Simulation summary

| compound | space group | theory | result |
|---|---|---|---|
| half-Heusler TaCoSn | - | DFT (r2SCAN) | electrons per atom (filled shells, Sn 5p) 3.1; band centre from the valence band top (filled shells, Sn 5p) -2.76 eV |
| Rb3PrPm2O6 | C2/m | DFT (r2SCAN) | volume 19 Å³ per atom |
| BiSbAs | Cm | r²SCAN+rVV10 | mean Bader basin volume (Bi) 29.2 Å³; mean Bader basin volume (Sb) 29.7 Å³; mean Bader basin volume (As) 28.2 Å³ |
| TeSe2 | C2/m | r²SCAN+rVV10 shifted to the HSE06 gap | refractive index at long wavelengths 3.53; electronic permittivity 12.4; refractive index at 589 nm 4.63; birefringence at long wavelengths 1.373; birefringence at 589 nm 2.358; onset of direct absorption at 1 per μm 1.59 eV |
| CrIr2Pd | R-3m | DFT (r2SCAN) | absorption of a small sphere in water (400 to 700 nm) 9.3 μm²/μm³; absorption of a small sphere in water (700 to 1350 nm) 2.6 μm²/μm³ |
| Cs$_{2}$Pt | P6$_{3}$/mmc | DFT (r2SCAN) | mean Bader basin volume (Cs) 34.8 Å³; mean Bader basin volume (Pt) 44.4 Å³ |
| K$_{3}$Y(BO$_{3}$)$_{2}$ | P-3m1 | DFT (r2SCAN) | mean Bader charge (K) 0.85 e; mean Bader charge (Y) 2.28 e; mean Bader charge (B) 2.40 e; mean Bader charge (O) -1.60 e |
| C16H16O2 | P21/c | r²SCAN+rVV10 | mean electron mass 2.20 electron masses |
| Sr$_{3}$BiMnO$_{6}$ | P2$_{1}$/c | r²SCAN+U shifted to the HSE06 gap | refractive index at long wavelengths 2.02; electronic permittivity 4.07; refractive index at 589 nm 2.08; birefringence at long wavelengths 0.061; birefringence at 589 nm 0.073; Abbe number 24 |
| Sr$_{3}$Ag$_{2}$Sn$_{3}$ | Cmcm | DFT (r2SCAN) | elastic constant (C44) 24.2 GPa; elastic constant (C55) 32.0 GPa; elastic constant (C66) 27.0 GPa |
| Zr$_{4}$C$_{3}$N | Pm-3m | DFT (r2SCAN) | states at the Fermi level 0.19 per eV per atom |
| La$_{2}$MgPd$_{4}$Si$_{3}$ | P-4m2 | DFT (r2SCAN) | wavelength (dip in reflectance) 400 nm; reflectance (dip in reflectance) 31 % |
| LaCuAuSi2 | I-4m2 | DFT (r2SCAN) | interband ε2 (0.5 eV) 3.8; interband ε2 (0.75 eV) 24; interband ε2 (1 eV) 27; interband ε2 (1.25 eV) 25; interband ε2 (1.5 eV) 18; interband ε2 (2 eV) 16 |
| Au3Al2 | Pnma | DFT (r2SCAN) | interband ε2 (3 eV) 11; interband ε2 (5 eV) 4.7 |
| C11H10N2O4 | P-1 | r²SCAN+rVV10 shifted to the HSE06 gap | onset of direct absorption at 1 per μm 3.94 eV; calculated onset above band gap 0.03 eV; onset of direct absorption at 10 per μm 3.95 eV; direct absorption at 589 nm 0.00 per μm; efficiency of an ideal solar cell 0.5 μm thick by direct absorption 0.1 % |
| Sc2MgPd9 | P4/mmm | DFT (r2SCAN) | mean interband ε2 from 800 to 2500 nm 20 |
| NpPu2As2N2 | C2/m | DFT (r2SCAN) | calculated band gap 0.0 eV |
| Sr$_{2}$InAl$_{3}$ | Cm | DFT (r2SCAN) | states at the Fermi level per eV per atom of its element (Sr 4d) 0.19; states at the Fermi level per eV per atom of its element (In 5s) 0.032; states at the Fermi level per eV per atom of its element (In 5p) 0.13; states at the Fermi level per eV per atom of its element (Al 3p) 0.15 |
| C15 ZrV$_{2}$ | Fd-3m | DFT (r2SCAN) | field gradient Vzz (Zr) 0.77 ×10²¹ V/m²; field gradient's asymmetry (Zr) 0.00; quadrupole coupling size (Zr) 3.26 MHz; highest NQR line (Zr) 0.978 MHz; field gradient Vzz (V) 1.32 ×10²¹ V/m²; field gradient's asymmetry (V) 0.21 |
| Ca3Cu2Al7 | R-3m | DFT (r2SCAN) | absorption of a small sphere in water (400 to 700 nm) 15 μm²/μm³; absorption of a small sphere in water (700 to 1350 nm) 4.9 μm²/μm³ |
| SrAg6Al4 | P-6m2 | DFT (r2SCAN) | unscreened plasma energy of free electrons 5.68 eV; least unscreened plasma energy over polarisations 5.20 eV; lowest plasmon 9.94 eV; plasmonic quality −ε1/ε2 at 633 nm 1.0; sunlight absorbed by an opaque piece 25 %; daylight through a 10 nm film 32 % |
| Ca$_{3}$Ga$_{2}$P$_{4}$ | Pnnm | DFT (r2SCAN) | hydrostatic bulk modulus 53.6 GPa |
| Fr$_{2}$CoSiO$_{4}$ | Cmc2$_{1}$ | r²SCAN+U | nearest neighbours (Si–O) 1.63 Å; nearest neighbours (Co–O) 1.94 Å; nearest neighbours (Fr–O) 3.06 Å |
| CsAgTe$_{2}$ | C2/m | r²SCAN+rVV10 | mean Bader charge (Cs) 0.77 e; mean Bader charge (Ag) 0.08 e; mean Bader charge (Te) -0.43 e |